Computed values

PET-OMat-S+D3(BJ) (machine-learned potential) predicts that zinc-blende ZnO (+2.4% biaxial strain in (001), no Poisson relaxation) has an energy relative to the unstrained cell of 11.84 meV/atom and a mean in-plane stress, positive in tension of 6.180 GPa.
r2SCAN meta-GGA gives half-Heusler LiZnAs [F-43m] a volume of 17.2 Å³ per atom.
mBJ predicts that zinc-blende Si0.5Ge0.5 [F-43m] (at a pressure of 0.5 GPa) has a theoretical smallest direct gap of 2.413 eV.
WC predicts that WZrN [P3m1] has a volume of 13.8 Å³ per atom.